{"formula": "K2NiF4-type La2NiO4", "case": "uniaxial ε_[001] = +4.5%, ε⊥ = 0", "xc": "HSE06", "remark": "not the ground state; doubtful", "calculated bandgap energy [eV]": 1.01, "observed": "unstrained La2NiO4 (K2NiF4 type, I4/mmm): band gap = 4.0 eV"}
{"formula": "Fe3 Mn1 N4", "sg": "Pc", "xc": "PBEsol+DMFT", "calculated bandgap energy [eV]": 0.00}
{"formula": "Al1 Mo4 Ti1 W2", "sg": "R3m", "case": "under uniaxial strain of +2% in the [0001] direction", "xc": "r²SCAN", "a [Å]": 4.437, "lattice parameter c [Å]": 44.27, "crystallographic density Dx [g/cc]": 10.91, "mean nearest-neighbor separation [Å]": 2.704, "minimum distance from Mo to its nearest neighbors [Å]": 2.677, "longest Mo–X distance (X = first-shell neighbor) [Å]": 3.196}
{"formula": "TiPdS2", "sg": "P-6m2", "xc": "MACE-MPA-0 (machine-learned potential)", "G_VRH [GPa]": 26.88, "polycrystalline Young's modulus (Hill) [GPa]": 72.55, "C11 [GPa]": 103.6, "C12 [GPa]": 41.71, "C13 [GPa]": 57.53, "C33 [GPa]": 281.4}
{"formula": "BaTeP2O8", "sg": "C2/m", "xc": "GGA-PBEsol", "mean atomic volume [A^3/atom]": 14.9}
{"formula": "Ag3 Al6 Au5", "sg": "Amm2", "case": "at a pressure of 10 GPa", "xc": "MVS", "calculated bandgap energy [eV]": 0.00}
{"formula": "Co1 In2 O6 Si1", "sg": "R3", "case": "in the unit cell of CoIn2GeO6", "xc": "r²SCAN", "magnetization M [μB/atom]": 0.30}
{"formula": "Cl1 Sb1 Se1", "sg": "P6_3mc", "xc": "MACE-MPA-0+D3(BJ) (machine-learned potential)", "mean atomic volume [A^3/atom]": 29.3}